Calculated properties

With DFT-PBE, we obtain for A15 Mo3Al (Pm-3n) (ε_biax = +2.4% in the (001) plane, all other strains zero) a mean density of states in a window of roughly ±0.2 eV centred on EF of 0.489 states/eV per atom.
Calculations on Ge1 Sn1 (F-43m) with RPBE yield a mean density of states in a window of roughly ±0.2 eV centred on EF of 0.045 states/eV per atom.
Calculations on Co1 Fe1 Ni1 Pt1 (Pmm2) (uniaxially strained by -1.6% along [010]) with DFT-PBE yield a mean density of states in a window of roughly ±0.2 eV centred on EF of 0.995 states/eV per atom, an avg. Fermi velocity vF of 2.832 10⁵ m/s, a spin polarisation in the vicinity of the Fermi level of -59.91 % and a largest on-site spin moment of 2.748 Bohr magnetons.
Calculations on Bi1 O6 Sc1 Ti2 (P4/mmm) with DFT-PBEsol yield a mean density of states in a window of roughly ±0.2 eV centred on EF of 0.780 states/eV per atom, a spin polarisation in the vicinity of the Fermi level of 13.55 % and a largest on-site spin moment of 0.153 Bohr magnetons.
With DFT (LDA), we obtain for Ge1 Pb1 (P-3m1) a mean density of states in a window of roughly ±0.2 eV centred on EF of 0.176 states/eV per atom.
Calculations on body-centered cubic Ag with DFT-r2SCAN (remark: doubtful) yield a mean density of states in a window of roughly ±0.2 eV centred on EF of 0.275 states/eV per atom.
With DFT-PBE, we obtain for Ni1 Ru1 (P3m1) a mean density of states in a window of roughly ±0.2 eV centred on EF of 1.364 states/eV per atom, a Drude ħω_p (rms average over x, y and z) of 5.450 eV, an in-plane Drude plasma frequency of 5.882 eV, a c-axis unscreened plasma energy of 4.462 eV, an orientationally averaged ρλ figure of merit of 6.085 10⁻¹⁶ Ω m² and an ab-plane ρ × λ of 5.356 10⁻¹⁶ Ω m².
Calculations on 1T-TiSe2 (P-3m1) (+1.6% biaxial strain in the (0001) plane, other dimensions held) with DFT (LDA) yield a mean density of states in a window of roughly ±0.2 eV centred on EF of 0.315 states/eV per atom, an avg. Fermi velocity vF of 3.595 10⁵ m/s, a strain energy of 5.001 meV per atom and a ⟨σ∥⟩ (tension positive) of 2.398 GPa.
With DFT (LDA), we obtain for TaCu (Pm-3m) (remark: doubtful) a mean density of states in a window of roughly ±0.2 eV centred on EF of 0.494 states/eV per atom.
With LDA (VWN), we obtain for HfTe2 (P-3m1) (-1.2% uniaxial strain along [0001]) a mean density of states in a window of roughly ±0.2 eV centred on EF of 0.308 states/eV per atom and an avg. Fermi velocity vF of 5.188 10⁵ m/s.
Calculations on C15 TaV2 (Fd-3m) (ε_biax = -4.5% in the (001) plane, all other strains zero) with DFT-PBEsol yield a mean density of states in a window of roughly ±0.2 eV centred on EF of 1.081 states/eV per atom, a strain energy of 95.00 meV per atom and a ⟨σ∥⟩ (tension positive) of -25.73 GPa.
Calculations on K (Im-3m) with revPBE yield a mean density of states in a window of roughly ±0.2 eV centred on EF of 0.654 states/eV per atom, an avg. Fermi velocity vF of 9.186 10⁵ m/s, a Drude ħω_p (rms average over x, y and z) of 4.601 eV and an orientationally averaged ρλ figure of merit of 21.09 10⁻¹⁶ Ω m². Measurements on it find a plasma energy of 3.84 eV (300 K, extrapolated from infrared, Drude fit from infrared).
With DFT (LDA), we obtain for Fe2Pt3Co3 (P4mm) (+2.4% biaxial strain in the (001) plane) a mean density of states in a window of roughly ±0.2 eV centred on EF of 0.975 states/eV per atom, a spin polarisation in the vicinity of the Fermi level of -34.96 % and a largest on-site spin moment of 2.884 Bohr magnetons.
With r2SCAN+rVV10, we obtain for CoPtCu2 (P2/m) a mean density of states in a window of roughly ±0.2 eV centred on EF of 0.478 states/eV per atom, an avg. Fermi velocity vF of 4.941 10⁵ m/s, a spin polarisation in the vicinity of the Fermi level of -39.85 % and a largest on-site spin moment of 2.109 Bohr magnetons.
With DFT-r2SCAN, we obtain for Na1 S4 Sc1 Y2 (C2/m) (uniaxially strained by -1.5% along [010]) (remark: doubtful: the average over energy may be far from the value at the Fermi level itself, and can even change the other way) a mean density of states in a window of roughly ±0.2 eV centred on EF of 0.340 states/eV per atom.
With DFT (LDA), we obtain for face-centered cubic Pd (under 5 GPa pressure) a mean density of states in a window of roughly ±0.2 eV centred on EF of 2.190 states/eV per atom and an avg. Fermi velocity vF of 2.880 10⁵ m/s.
Calculations on C3 Nb2 Ta1 (Immm) ([010]–[100] shear strain: +4.5%) with r2SCAN+rVV10 yield a mean density of states in a window of roughly ±0.2 eV centred on EF of 0.320 states/eV per atom.
Calculations on N1 Nb1 (Fm-3m) with TPSS yield a mean density of states in a window of roughly ±0.2 eV centred on EF of 0.473 states/eV per atom and an avg. Fermi velocity vF of 8.393 10⁵ m/s.
Calculations on C2 Ta1 Ti1 (P4/mmm) with DFT-PBE yield a mean density of states in a window of roughly ±0.2 eV centred on EF of 0.301 states/eV per atom, an avg. Fermi velocity vF of 6.911 10⁵ m/s, a VRH shear modulus G of 217.0 GPa, an isotropic Young's modulus in the Voigt–Reuss–Hill (VRH) scheme of 521.2 GPa, an elastic tensor component C11 of 571.0 GPa and an elastic tensor component C12 of 183.2 GPa.
Calculations on fcc Cu (ε_biax = +2% in the (001) plane, all other strains zero) with DFT-r2SCAN yield a mean density of states in a window of roughly ±0.2 eV centred on EF of 0.285 states/eV per atom and an avg. Fermi velocity vF of 11.46 10⁵ m/s.
Calculations on C2 Hf3 (P63/mmc) with rVV10 yield a mean density of states in a window of roughly ±0.2 eV centred on EF of 0.278 states/eV per atom.
Calculations on B2 CoAl (using the CoFe cell parameters) with AM05 yield a mean density of states in a window of roughly ±0.2 eV centred on EF of 0.461 states/eV per atom, an avg. Fermi velocity vF of 3.229 10⁵ m/s and a largest on-site spin moment of 0.000 Bohr magnetons.
With DFT-PBEsol, we obtain for a two-dimensional crystal of Mo1 Se4 Ta1 (uniaxial strain of -1% in the sheet plane, transverse to the shortest primitive vector) a mean density of states in a window of roughly ±0.2 eV centred on EF of 0.588 states/eV per atom, a strain energy of 1.013 meV per atom and a uniaxial stress as force per unit width (positive for tension) of -0.926 N/m.
Calculations on Mo2 N3 Zr1 (Immm) with DFT-r2SCAN yield a mean density of states in a window of roughly ±0.2 eV centred on EF of 0.471 states/eV per atom.